Q: What does r2SCAN+rVV10 give for AuIn4 (space group No. 12)?
A: The density of states within about 0.2 eV of the Fermi level is 0.379 states/eV per atom.

Q: What does GGA-PBEsol give for NaTi2CAs (space group No. 99) (uniaxially strained by -2.4% along [100]) (remark: doubtful)?
A: The density of states within about 0.2 eV of the Fermi level is 0.473 states/eV per atom.

Task: estimate the r²SCAN result for HfNbCN (space group No. 156) (in the unit cell of TaNbCN).
Answer: density of states within about 0.2 eV of the Fermi level 0.624 states/eV per atom and mean Fermi velocity 3.961 10⁵ m/s

Task: estimate the revPBE result for BiNiO3 (space group No. 161) (+1.6% isotropic strain within the (0001) plane).
Answer: density of states within about 0.2 eV of the Fermi level 0.553 states/eV per atom, energy relative to the unstrained cell 5.065 meV/atom and mean in-plane stress, positive in tension 4.111 GPa

Q: What does SCAN give for Fe6SnAs (space group No. 187) (-3% isotropic strain within the (0001) plane)?
A: The density of states within about 0.2 eV of the Fermi level is 0.521 states/eV per atom, the spin polarisation near the Fermi level is -23.95 % and the largest spin moment on one atom is 2.640 μB.

Q: What does GGA-PBE give for Ag2CuSn (space group No. 156)?
A: The density of states within about 0.2 eV of the Fermi level is 0.326 states/eV per atom.

Task: estimate the PW91 result for MnFe (space group Pm-3m).
Answer: density of states within about 0.2 eV of the Fermi level 1.021 states/eV per atom, mean Fermi velocity 3.315 10⁵ m/s, spin polarisation near the Fermi level 55.75 % and largest spin moment on one atom 1.582 μB

Q: What does AM05 give for Mg2Pb (space group No. 225) (remark: doubtful)?
A: The density of states within about 0.2 eV of the Fermi level is 0.087 states/eV per atom.

Task: estimate the WC result for InTlBi2 (space group No. 156).
Answer: density of states within about 0.2 eV of the Fermi level 0.121 states/eV per atom

Q: What does rev-vdW-DF2 give for rock-salt SiC (space group Fm-3m)?
A: The density of states within about 0.2 eV of the Fermi level is 0.151 states/eV per atom, the mean Fermi velocity is 4.903 10⁵ m/s and the energy relative to the R3m structure is -30.36 meV/atom.

Q: What does GGA-PBE give for Co2Cu (space group No. 123)?
A: The density of states within about 0.2 eV of the Fermi level is 1.461 states/eV per atom, the mean Fermi velocity is 2.372 10⁵ m/s, the spin polarisation near the Fermi level is -80.49 % and the largest spin moment on one atom is 1.769 μB.

Task: estimate the GGA-PBEsol result for CoMn (space group No. 187) (remark: doubtful).
Answer: density of states within about 0.2 eV of the Fermi level 1.344 states/eV per atom and mean Fermi velocity 3.062 10⁵ m/s

Task: estimate the GGA-PBEsol result for PbBiGaTe4 (space group No. 119) (remark: doubtful).
Answer: density of states within about 0.2 eV of the Fermi level 0.376 states/eV per atom

Task: estimate the GGA-PBE result for LaIr3Si2 (space group No. 191) (in the unit cell of LaIr3Ge2).
Answer: density of states within about 0.2 eV of the Fermi level 0.371 states/eV per atom

Task: estimate the GGA-PBEsol result for La3Ag3Si2Ge (space group No. 174) (-0.5% isotropic strain within the (0001) plane) (remark: doubtful).
Answer: density of states within about 0.2 eV of the Fermi level 0.197 states/eV per atom

Q: What does GGA-PBEsol give for TiMoN2 (space group No. 123) (in the unit cell of TiNbN2)?
A: The density of states within about 0.2 eV of the Fermi level is 0.620 states/eV per atom.

Q: What does GGA-PBE give for W4Mo3 (space group No. 42) (-1% isotropic strain within the (001) plane)?
A: The density of states within about 0.2 eV of the Fermi level is 0.534 states/eV per atom.

Q: What does PBE+D3(BJ) give for SbVSe4 (space group No. 187) (+2% isotropic strain within the (0001) plane)?
A: The density of states within about 0.2 eV of the Fermi level is 0.492 states/eV per atom, the spin polarisation near the Fermi level is -6.51 %, the largest spin moment on one atom is 1.042 μB, the energy relative to the unstrained cell is 6.476 meV/atom and the mean in-plane stress, positive in tension is 2.100 GPa.

Q: What does r²SCAN give for CoRu (space group P4/nmm)?
A: The density of states within about 0.2 eV of the Fermi level is 1.099 states/eV per atom, the mean Fermi velocity is 3.914 10⁵ m/s, the spin polarisation near the Fermi level is -27.18 % and the largest spin moment on one atom is 1.884 μB.

Task: estimate the GGA-PBEsol result for L12 NiPt3.
Answer: density of states within about 0.2 eV of the Fermi level 1.585 states/eV per atom, mean Fermi velocity 3.148 10⁵ m/s, spin polarisation near the Fermi level -39.91 %, shear modulus (Hill average) 97.65 GPa, Young's modulus (Hill average) 261.6 GPa and elastic constant C11 366.8 GPa

Q: What does revTPSS give for Hg3Al (space group No. 139)?
A: The density of states within about 0.2 eV of the Fermi level is 0.336 states/eV per atom and the mean Fermi velocity is 12.67 10⁵ m/s.

Q: What does PBE+D3(BJ) give for NbMoS2Se2 (space group No. 156) (+1.6% biaxial strain in (0001), no Poisson relaxation)?
A: The density of states within about 0.2 eV of the Fermi level is 0.484 states/eV per atom, the energy relative to the unstrained cell is 6.374 meV/atom and the mean in-plane stress, positive in tension is 3.493 GPa.

Task: estimate the WC result for VN (space group No. 186) (remark: doubtful).
Answer: density of states within about 0.2 eV of the Fermi level 0.471 states/eV per atom and mean Fermi velocity 2.309 10⁵ m/s

Q: What does PW91 give for WMoN3F3 (space group No. 8) (+2.4% isotropic strain within the (100) plane)?
A: The density of states within about 0.2 eV of the Fermi level is 0.394 states/eV per atom.

Task: estimate the GGA-PBE result for SbTe (space group No. 225) (in the unit cell of BiTe) (remark: doubtful).
Answer: density of states within about 0.2 eV of the Fermi level 0.811 states/eV per atom and mean Fermi velocity 11.54 10⁵ m/s

Task: estimate the GGA-PBE result for PdAuSn8 (space group No. 21) (-1% isotropic strain within the (001) plane).
Answer: density of states within about 0.2 eV of the Fermi level 0.396 states/eV per atom and mean in-plane stress, positive in tension -1.064 GPa

Q: What does GGA-PBE give for TiWCN (space group No. 156) (uniaxially strained by -2% along [0001])?
A: The density of states within about 0.2 eV of the Fermi level is 0.372 states/eV per atom, the mean Fermi velocity is 2.363 10⁵ m/s, the spin polarisation near the Fermi level is -3.97 % and the largest spin moment on one atom is 0.380 μB.

Task: estimate the r²SCAN result for CoRhAs (space group No. 189).
Answer: density of states within about 0.2 eV of the Fermi level 0.638 states/eV per atom, spin polarisation near the Fermi level -36.02 % and largest spin moment on one atom 1.628 μB

Task: estimate the PBE+SOC result for Ba2HfReO6 (space group P4/mmm).
Answer: density of states within about 0.2 eV of the Fermi level 0.266 states/eV per atom

Q: What does rev-vdW-DF2 give for NbW2Mo3 (space group No. 12) (+1.6% biaxial strain in (010), no Poisson relaxation)?
A: The density of states within about 0.2 eV of the Fermi level is 0.477 states/eV per atom.

Q: What does GGA-PBEsol give for VTaSe4 (space group P-6m2)?
A: The density of states within about 0.2 eV of the Fermi level is 0.629 states/eV per atom, the spin polarisation near the Fermi level is -21.46 % and the largest spin moment on one atom is 1.080 μB.

Q: What does MS2 give for Ru2Co3Ni3 (space group No. 115)?
A: The density of states within about 0.2 eV of the Fermi level is 0.819 states/eV per atom, the spin polarisation near the Fermi level is -0.46 % and the largest spin moment on one atom is 1.805 μB.